DFT results

crystal & case & theory & remark & result \\
\hline
α-cristobalite SiO2(101) with 4.9 single silanols per nm² & band of the O-H stretch of hydrogen-bonded OH bonded to Si (the lower in wavenumber of 2 such; one mode per cell) at the reacting site after the step O-H* + SiMe3(OEt) → O-SiMe2(OEt)* + CH4, 1.6 nm² cell & rev-vdW-DF2 & such values missed their lab check in r2SCAN+rVV10; the product may have lower forms & ω_harm 3298 cm^-1 \\
bare Si0.5Ge0.5(001)-2×1 & band of the bend of SiH bonded to two Ge and Si (2 modes per cell) at the reacting site after the step Si2H6(g) → Si2H5* + H* (at the two atoms of one dimer (bare Si and bare Si)), 2.5 nm² supercell & r2SCAN+rVV10 & the product may have lower forms & harmonic vibrational frequency (intensity-weighted average) 618 cm^-1; harmonic frequency ω of the deuterated analog (D for H) 463 cm^-1 \\